Formula	Space group	System	Method	Remark	Result
Ba1 Ca1 Ga1	P4/nmm, No. 129	neutral O interstitial (Oᵢ), 24-atom cell, from the pure elements	LDA	doubtful: it includes the strain energy of another functional's geometry	E_form -5.7 eV
Mg3Pb5S7Se	Cm	Cl substituting for S (site 7 of 7), 1 in 21	PBEsol+D3	doubtful: it includes the strain energy of another functional's geometry	energy of substitution -0.4 eV
Ge13 Sn3	Cm, No. 8	Si-on-Sn substitution (Si(Sn)) (site 3 of 3), 1 in 6	PBEsol	-	energy of substitution 0.0 eV
Au1 Sn1(110)	Pm3̄m, No. 221	14.8 Å film	PBEsol+D3(BJ)	doubtful: it includes the strain energy of another functional's geometry	surface energy γ 1.2 J/m2